DFT results

Compound & Symmetry & Case & Method & Remark & Result \\
\hline
MgIn2Se4 & P-42m & As at the Se position, 1/16 substitution & DFT (r2SCAN) & - & a-axis length 5.819 angstrom; length of lattice vector c 5.979 angstrom; mean dopant-site bond length (CN = 3) 2.614 angstrom; relative change in volume per atom 0.716 % \\
(11-20)-oriented Co2Ag3Cu surface & P3m1 & 5.4 Å thick layer & hybrid DFT (HSE06) & doubtful: it includes the strain energy of another functional's geometry & surface energy γ 0.97 J/m2 \\
In2Ga2SSe3 & P1 & - & GW (G₀W₀@r2SCAN) & - & calculated largest Eg near the Fermi energy 1.642 eV; calculated gap between the highest occupied and lowest unoccupied levels 1.642 eV \\
CdIn4P4S & R3m & Al at the In position (site 4 of 4), 1/16 substitution & hybrid DFT (HSE06) & - & calculated largest Eg near the Fermi energy 1.386 eV; calculated gap between the highest occupied and lowest unoccupied levels 1.386 eV \\
ordered Zr0.75Ti0.25Se2 & R-3m & - & DFT (r2SCAN) & doubtful: it includes the strain energy of another functional's geometry & enthalpy of formation -1.49 eV atom⁻¹ \\
SrHOI & P63mc & Te at the I position, 1/8 substitution & r2SCAN+rVV10 & - & substitution energy E_sub 2.52 eV \\
V5Ru6Si & Cmmm & neutral vanadium monovacancy (next to 8 Ru and 6 V), calculated in a cell of 36 atoms & hybrid DFT (HSE06) & - & electronic DOS in a window of about ±0.4 eV centered on the Fermi energy 0.598 states/eV per atom \\
V7Ru & Im-3m & - & hybrid DFT (HSE06) & - & electronic DOS in a window of about ±0.4 eV centered on the Fermi energy 1.062 states/eV per atom \\